{"formula": "Pt₂BaP₃", "sg": "P2₁/c, monoclinic", "xc": "DFT-r2SCAN", "vibrational free energy F_vib at T = 50 K [meV per atom]": 40, "vibrational free energy F_vib at T = 100 K [meV per atom]": 35, "vibrational free energy F_vib at T = 200 K [meV per atom]": 16, "vibrational free energy F_vib at T = 298 K [meV per atom]": -13, "vibrational free energy F_vib at T = 600 K [meV per atom]": -142, "vibrational free energy F_vib at T = 1000 K [meV per atom]": -371}
{"formula": "BaMg2", "sg": "P63/mmc", "xc": "DFT-r2SCAN", "vibrational free energy F_vib at T = 50 K [meV per atom]": 21, "vibrational free energy F_vib at T = 100 K [meV per atom]": 15, "vibrational free energy F_vib at T = 200 K [meV per atom]": -11, "vibrational free energy F_vib at T = 298 K [meV per atom]": -49, "vibrational free energy F_vib at T = 600 K [meV per atom]": -209, "vibrational free energy F_vib at T = 1000 K [meV per atom]": -481}
{"formula": "Sn₇Cu₂Ca₆", "sg": "C2/m, monoclinic", "xc": "DFT-r2SCAN", "vibrational free energy F_vib at T = 50 K [meV per atom]": 22, "vibrational free energy F_vib at T = 100 K [meV per atom]": 17, "vibrational free energy F_vib at T = 200 K [meV per atom]": -8, "vibrational free energy F_vib at T = 298 K [meV per atom]": -44, "vibrational free energy F_vib at T = 600 K [meV per atom]": -199, "vibrational free energy F_vib at T = 1000 K [meV per atom]": -465}
{"formula": "TlSbP₂S₆", "sg": "P2₁, monoclinic", "xc": "r2SCAN+rVV10", "vibrational free energy F_vib at T = 50 K [meV per atom]": 42, "vibrational free energy F_vib at T = 100 K [meV per atom]": 38, "vibrational free energy F_vib at T = 200 K [meV per atom]": 18, "vibrational free energy F_vib at T = 298 K [meV per atom]": -11, "vibrational free energy F_vib at T = 600 K [meV per atom]": -140, "vibrational free energy F_vib at T = 1000 K [meV per atom]": -369}
{"formula": "SrAl2Sb2", "sg": "R-3m", "xc": "r2SCAN+rVV10", "vibrational free energy F_vib at T = 50 K [meV per atom]": 30, "vibrational free energy F_vib at T = 100 K [meV per atom]": 25, "vibrational free energy F_vib at T = 200 K [meV per atom]": 3, "vibrational free energy F_vib at T = 298 K [meV per atom]": -29, "vibrational free energy F_vib at T = 600 K [meV per atom]": -171, "vibrational free energy F_vib at T = 1000 K [meV per atom]": -418}
{"formula": "Fe(SeO4)F", "sg": "C2/c", "xc": "r2SCAN+U", "vibrational free energy F_vib at T = 50 K [meV per atom]": 71, "vibrational free energy F_vib at T = 100 K [meV per atom]": 70, "vibrational free energy F_vib at T = 200 K [meV per atom]": 60, "vibrational free energy F_vib at T = 298 K [meV per atom]": 43, "vibrational free energy F_vib at T = 600 K [meV per atom]": -44, "vibrational free energy F_vib at T = 1000 K [meV per atom]": -214}
{"formula": "Ir₃Mn", "sg": "Pm-3m, cubic", "xc": "DFT-r2SCAN", "vibrational free energy F_vib at T = 50 K [meV per atom]": 28, "vibrational free energy F_vib at T = 100 K [meV per atom]": 24, "vibrational free energy F_vib at T = 200 K [meV per atom]": 4, "vibrational free energy F_vib at T = 298 K [meV per atom]": -27, "vibrational free energy F_vib at T = 600 K [meV per atom]": -166, "vibrational free energy F_vib at T = 1000 K [meV per atom]": -410}
{"formula": "CdHPO₃", "sg": "R-3, rhombohedral", "xc": "DFT-r2SCAN", "vibrational free energy F_vib at T = 50 K [meV per atom]": 110, "vibrational free energy F_vib at T = 100 K [meV per atom]": 109, "vibrational free energy F_vib at T = 200 K [meV per atom]": 99, "vibrational free energy F_vib at T = 298 K [meV per atom]": 83, "vibrational free energy F_vib at T = 600 K [meV per atom]": 4, "vibrational free energy F_vib at T = 1000 K [meV per atom]": -149}
{"formula": "YSiTe₃", "sg": "P-31m, trigonal", "xc": "r2SCAN+rVV10", "vibrational free energy F_vib at T = 50 K [meV per atom]": 27, "vibrational free energy F_vib at T = 100 K [meV per atom]": 21, "vibrational free energy F_vib at T = 200 K [meV per atom]": -5, "vibrational free energy F_vib at T = 298 K [meV per atom]": -41, "vibrational free energy F_vib at T = 600 K [meV per atom]": -194, "vibrational free energy F_vib at T = 1000 K [meV per atom]": -457}
{"formula": "wolframite-type ScNbO4", "sg": "P2/c", "xc": "DFT-r2SCAN", "vibrational free energy F_vib at T = 50 K [meV per atom]": 71, "vibrational free energy F_vib at T = 100 K [meV per atom]": 70, "vibrational free energy F_vib at T = 200 K [meV per atom]": 62, "vibrational free energy F_vib at T = 298 K [meV per atom]": 48, "vibrational free energy F_vib at T = 600 K [meV per atom]": -31, "vibrational free energy F_vib at T = 1000 K [meV per atom]": -190}
{"formula": "MoMnTeO₆", "sg": "P2₁2₁2, orthorhombic", "xc": "r2SCAN+U+rVV10", "vibrational free energy F_vib at T = 50 K [meV per atom]": 66, "vibrational free energy F_vib at T = 100 K [meV per atom]": 64, "vibrational free energy F_vib at T = 200 K [meV per atom]": 53, "vibrational free energy F_vib at T = 298 K [meV per atom]": 34, "vibrational free energy F_vib at T = 600 K [meV per atom]": -61, "vibrational free energy F_vib at T = 1000 K [meV per atom]": -240}
{"formula": "scheelite-type VScO₄", "sg": "I4₁/a, tetragonal", "xc": "DFT-r2SCAN", "vibrational free energy F_vib at T = 50 K [meV per atom]": 75, "vibrational free energy F_vib at T = 100 K [meV per atom]": 74, "vibrational free energy F_vib at T = 200 K [meV per atom]": 67, "vibrational free energy F_vib at T = 298 K [meV per atom]": 53, "vibrational free energy F_vib at T = 600 K [meV per atom]": -24, "vibrational free energy F_vib at T = 1000 K [meV per atom]": -181}